First-principles data

| Compound | Theory | Remark | d(Sn–Pt) to the nearest neighbour at q = -2 [Å] | QB(Sn) at q = -2 [e] |
|---|---|---|---|---|
| Sn on Se's site in free-standing monolayer 1T-PtSe2 | HSE06 | such sites, shapes and spins missed their lab check | 2.69 | 0.78 |